Simulation summary

Crystal; Space group; Theory; Result
tetragonal ordered Zr3In0.5Ga0.5; P4/mmm; DFT (r2SCAN); "interband imaginary permittivity ε″ at 3 eV 15; interband imaginary permittivity ε″ at 5 eV 5.6"
orthorhombic Ca2Pt4Ge3; Cmce; DFT (r2SCAN); "interband imaginary permittivity ε″ at 3 eV 9.8; interband imaginary permittivity ε″ at 5 eV 7.2"
TiSnBi; Fddd; DFT (r2SCAN); "interband imaginary permittivity ε″ at 3 eV 22; interband imaginary permittivity ε″ at 5 eV 9.9"
monoclinic Sr2GaSn2; C2/m; DFT (r2SCAN); "interband imaginary permittivity ε″ at 3 eV 16; interband imaginary permittivity ε″ at 5 eV 5.2"
orthorhombic BaInSi; Imma; DFT (r2SCAN); "interband imaginary permittivity ε″ at 3 eV 13; interband imaginary permittivity ε″ at 5 eV 6.7"
tetragonal Zr2Ni2Bi; P4/mbm; DFT (r2SCAN); "interband imaginary permittivity ε″ at 0.5 eV 40; interband imaginary permittivity ε″ at 0.75 eV 46; interband imaginary permittivity ε″ at 1 eV 52; interband imaginary permittivity ε″ at 1.25 eV 33; interband imaginary permittivity ε″ at 1.5 eV 26; interband imaginary permittivity ε″ at 2 eV 25"
tetragonal Ba2PtAu3Sb4; P-4m2; r2SCAN+rVV10; "interband imaginary permittivity ε″ at 0.5 eV 83; interband imaginary permittivity ε″ at 0.75 eV 47; interband imaginary permittivity ε″ at 1 eV 27; interband imaginary permittivity ε″ at 1.25 eV 12; interband imaginary permittivity ε″ at 1.5 eV 10; interband imaginary permittivity ε″ at 2 eV 15"
tetragonal Y5SiSe4; I4/m; DFT (r2SCAN); "interband imaginary permittivity ε″ at 3 eV 5.7; interband imaginary permittivity ε″ at 5 eV 6.7"
rhombohedral Sr3Ag7Ga2; R-3m; DFT (r2SCAN); "interband imaginary permittivity ε″ at 0.5 eV 145; interband imaginary permittivity ε″ at 0.75 eV 61; interband imaginary permittivity ε″ at 1 eV 39; interband imaginary permittivity ε″ at 1.25 eV 26; interband imaginary permittivity ε″ at 1.5 eV 22; interband imaginary permittivity ε″ at 2 eV 10"
cubic RuPd7; Fm-3m; DFT (r2SCAN); "interband imaginary permittivity ε″ at 3 eV 12; interband imaginary permittivity ε″ at 5 eV 4.8"
monoclinic Au2In2Ga; P21/m; DFT (r2SCAN); "interband imaginary permittivity ε″ at 3 eV 7.1; interband imaginary permittivity ε″ at 5 eV 3.7"
tetragonal Ba2Au7Ga; P-4m2; DFT (r2SCAN); "interband imaginary permittivity ε″ at 3 eV 7.5; interband imaginary permittivity ε″ at 5 eV 5.4"
monoclinic MoPdPt4; C2/m; DFT (r2SCAN); "interband imaginary permittivity ε″ at 3 eV 18; interband imaginary permittivity ε″ at 5 eV 6.8"
tetragonal LaAuSi3; I4mm; DFT (r2SCAN); "interband imaginary permittivity ε″ at 3 eV 20; interband imaginary permittivity ε″ at 5 eV 7.5"
PdSiP; C2/m; DFT (r2SCAN); "interband imaginary permittivity ε″ at 0.5 eV 5.4; interband imaginary permittivity ε″ at 0.75 eV 7.0; interband imaginary permittivity ε″ at 1 eV 8.3; interband imaginary permittivity ε″ at 1.25 eV 10; interband imaginary permittivity ε″ at 1.5 eV 14; interband imaginary permittivity ε″ at 2 eV 15"
orthorhombic Pd6Zn5Si; Immm; DFT (r2SCAN); "interband imaginary permittivity ε″ at 0.5 eV 70; interband imaginary permittivity ε″ at 0.75 eV 46; interband imaginary permittivity ε″ at 1 eV 25; interband imaginary permittivity ε″ at 1.25 eV 14; interband imaginary permittivity ε″ at 1.5 eV 9.7; interband imaginary permittivity ε″ at 2 eV 7.6"